When ZnPdCe2O6 (space group R-3) is calculated with DFT (PBEsol), the magnetic moment is 0.20 μB per atom.